Calculated properties

Cd2STe (P-4m2, #115), uniaxial ε_[100] = +3.6%, ε⊥ = 0; DFT (r2SCAN); E_strain 8.076 meV/atom; uniaxial stress (+ tensile, − compressive) 2.585 GPa
Zn2Cd2MgO5 (R3m, #160), (10-10) in-plane biaxial strain of +2%; DFT-LDA; E_strain 5.333 meV/atom; half-trace of the in-plane stress tensor (compression negative) 3.273 GPa
chalcopyrite GaCuTe2 (I-42d, #122), uniaxially strained by -0.75% along [001]; optB88-vdW; E_strain 0.161 meV/atom; uniaxial stress (+ tensile, − compressive) -0.300 GPa
wurtz-stannite Cu2MgSiSe4, +4.5% [010]/[100] shear strain; DFT (PBEsol); E_strain 2.947 meV/atom; shear component of the stress tensor 0.974 GPa
VAu4 (I4/mmm), -3% biaxial strain in the (001) plane; DFT (PBEsol) (remark: doubtful); E_strain 12.72 meV/atom
B19 AuTi martensite, (100) in-plane biaxial strain of -3%, no out-of-plane cell relaxation; PET-OMat-S (machine-learned potential); E_strain 31.52 meV/atom; half-trace of the in-plane stress tensor (compression negative) -10.56 GPa
AlPbO3 (P-31m), -0.5% uniaxial strain along [11-20]; DFT (PBEsol); E_strain 0.189 meV/atom; uniaxial stress (+ tensile, − compressive) -0.804 GPa
HgCdSr4As4 (Cm, #8), (001) in-plane biaxial strain of +1%, no out-of-plane cell relaxation; DFT (r2SCAN); E_strain 2.049 meV/atom; half-trace of the in-plane stress tensor (compression negative) 1.108 GPa
MgCdPt2In2 (P-4m2), +2% biaxial strain in the (001) plane; DFT (PBEsol) (remark: doubtful); E_strain 6.206 meV/atom
H6O2ICl (R3m), -3% biaxial strain in the (0001) plane, other dimensions held; rVV10; E_strain 3.861 meV/atom; half-trace of the in-plane stress tensor (compression negative) -1.600 GPa
ZrSe3 (P2_1/m, #11), uniaxially strained by -2% along [010]; optPBE-vdW; E_strain 3.669 meV/atom; uniaxial stress (+ tensile, − compressive) -2.330 GPa
TiSi2-type Al2Ru, (001) in-plane biaxial strain of -3%, no out-of-plane cell relaxation; rSCAN; E_strain 37.14 meV/atom; half-trace of the in-plane stress tensor (compression negative) -15.62 GPa
GeSi3 (P-4m2, #115), (001) in-plane biaxial strain of +1.5%, no out-of-plane cell relaxation; GFN1-xTB (tight binding); E_strain 5.480 meV/atom; half-trace of the in-plane stress tensor (compression negative) 2.480 GPa
In3GaSe2S2 (R3m), +3% uniaxial strain along [11-20]; PET-OMat-S+D3(BJ) (machine-learned potential); E_strain 4.305 meV/atom; uniaxial stress (+ tensile, − compressive) 1.726 GPa
ZnMgSSe (R3m, #160), (10-10) in-plane biaxial strain of -1.5%; DFT (r2SCAN); E_strain 3.335 meV/atom; half-trace of the in-plane stress tensor (compression negative) -1.578 GPa
KNaPb2Br6 (R3), +1.6% uniaxial strain along [1-100]; DFT (r2SCAN); E_strain 0.354 meV/atom; uniaxial stress (+ tensile, − compressive) 0.200 GPa
Ag5BrI4 (I4/mmm, #139), (110) in-plane biaxial strain of -2%; r2SCAN+D4; E_strain 5.171 meV/atom; half-trace of the in-plane stress tensor (compression negative) -1.614 GPa
10H-ZnS (P6_3mc, #186), (11-20) in-plane biaxial strain of +1.5%; DFT-LDA; E_strain 3.893 meV/atom; half-trace of the in-plane stress tensor (compression negative) 2.234 GPa
FrCs3Br4 (Cmmm), -2.25% biaxial strain in the (010) plane; r2SCAN+D3(BJ)-ATM; E_strain 5.910 meV/atom; half-trace of the in-plane stress tensor (compression negative) -0.927 GPa
NbTlNa2O4 (I-42m, #121), (001) in-plane biaxial strain of -3%, no out-of-plane cell relaxation; DFT (PBEsol); E_strain 12.76 meV/atom; half-trace of the in-plane stress tensor (compression negative) -4.549 GPa
hexagonal Mn3Ge (P63/mmc), +0.8% biaxial strain in the (0001) plane; PET-OMat-S (machine-learned potential); E_strain 0.133 meV/atom; half-trace of the in-plane stress tensor (compression negative) 0.555 GPa
ZnGeO3 ilmenite, (0001) in-plane biaxial strain of +2.4%, no out-of-plane cell relaxation; PET-OMat-S (machine-learned potential); E_strain 16.14 meV/atom; half-trace of the in-plane stress tensor (compression negative) 9.894 GPa
HgCs2ClBr3 (Immm, #71), (100) in-plane biaxial strain of +1%, no out-of-plane cell relaxation; DFT (PBEsol); E_strain 0.876 meV/atom; half-trace of the in-plane stress tensor (compression negative) 0.361 GPa
TiGeO4 (I-4m2, #119), (110) in-plane biaxial strain of -2.4%; optB88-vdW; E_strain 9.988 meV/atom; half-trace of the in-plane stress tensor (compression negative) -5.905 GPa
InSc3Sr2O8 (Cm, #8), (100) in-plane biaxial strain of +2.25%; vdW-DF3-opt1; E_strain 9.765 meV/atom; half-trace of the in-plane stress tensor (compression negative) 5.562 GPa
Al3PSb2 (I-4m2, #119), (110) in-plane biaxial strain of +1%, no out-of-plane cell relaxation; DFT (PBEsol); E_strain 2.138 meV/atom; half-trace of the in-plane stress tensor (compression negative) 1.333 GPa
V3HfP2 (I4mm, #107), (110) in-plane biaxial strain of +1.5%, no out-of-plane cell relaxation; PET-OMAD-S (machine-learned potential); E_strain 8.611 meV/atom; half-trace of the in-plane stress tensor (compression negative) 6.568 GPa
Sc3InN4 (P4/mmm), +1.5% uniaxial strain along [001], other dimensions held; DFT (PBEsol); E_strain 2.621 meV/atom; uniaxial stress (+ tensile, − compressive) 4.821 GPa
InCrO2 (R-3m), +1.5% biaxial strain in the (11-20) plane, other dimensions held; MACE-MPA-0 (machine-learned potential); E_strain 5.987 meV/atom; half-trace of the in-plane stress tensor (compression negative) 4.462 GPa
MoSTe (Cm, #8), uniaxially strained by +3% along [010]; r2SCAN+rVV10; E_strain 8.812 meV/atom; uniaxial stress (+ tensile, − compressive) 4.093 GPa
gupeiite (Fe3Si), uniaxial ε_[001] = -2.4%, ε⊥ = 0; HISS (remark: doubtful); E_strain -77.61 meV/atom; uniaxial stress (+ tensile, − compressive) 1.670 GPa
Ba3Ti2S6 (I4/mmm), -1% biaxial strain in the (001) plane; MACE-MPA-0 (machine-learned potential); E_strain 1.673 meV/atom; half-trace of the in-plane stress tensor (compression negative) -1.050 GPa